First-principles data

amorphous 5:1:6 indium-gallium-zinc oxide, Zn atom (neighbours O at 1.88, 1.93 and 1.95 Å; nearest metal In at 2.73 Å; 1.98 Å from the defect) at an O vacancy (charge +1; the missing O was bonded to 1 In and 3 Zn; nearest metals In at 1.6 Å, Zn at 2.0 Å, Zn at 2.2 Å, Zn at 2.6 Å and Zn at 3.0 Å) | r2SCAN (remark: a learned potential made the glass; this form is never the stable one in HSE06) | net s spin on the atom (in its PAW sphere): 0.012 electrons | net p spin on the atom (in its PAW sphere): 0.028 electrons | net d spin on the atom (in its PAW sphere): 0.022 electrons
non-crystalline Ga₂O₃, Ga atom (with a share of the trapped electrons; neighbours O at 1.90, 1.96 and 1.99 Å; nearest metal Ga at 2.49 Å; 1.62 Å from the defect) at an O vacancy (charge 0; the missing O was bonded to 3 Ga; nearest metals Ga at 1.6 Å, Ga at 1.6 Å, Ga at 3.0 Å, Ga at 3.1 Å and Ga at 3.8 Å) | r2SCAN ΔSCF (remark: not checked against measurements; a learned potential made the glass) | core-level Ga 2p binding-energy shift (relative to its element's mean in the defect-free film): -0.08 eV
am-SiO₂ with a surface concentration of 4.1 Si-CH₃ moieties per nm², surface O atom (bonded to Si, and to Al of the adsorbate; 0.4 Å below the adsorbate-free surface's top heavy atom) beside reacted AlMe3 (split into C2H6Al (on O) and CH3 (on Si)), adsorption density 0.69 nm⁻² | r2SCAN on r2SCAN+rVV10 geometries (remark: one small patch, and a learned potential made the glass; other products may be lower) | Bader charge of O (ground state): -1.63 e | Bader charge of O (with the core hole, counting its charge): -0.91 e
gas-phase reaction AsH2(iPr) → AsH2 + iPr | a collision-limit estimate on ωB97M-V//PBE0-D3(BJ) (remark: not checked against measurements) | log10 of an upper bound on the high-pressure rate constant in s⁻¹ (200 °C): -7.6 | log10 of an upper bound on the high-pressure rate constant in s⁻¹ (300 °C): -3.0 | log10 of an upper bound on the high-pressure rate constant in s⁻¹ (400 °C): 0.2